Calculated properties

Formula & Symmetry & Method & Absorption of a small sphere in water (400 to 700 nm) [μm²/μm³] & Absorption of a small sphere in water (700 to 1350 nm) [μm²/μm³] \\
\hline
cubic Sr₃Pd₆Ga₂ & Im3̄m & r2SCAN & 24 & 7.0 \\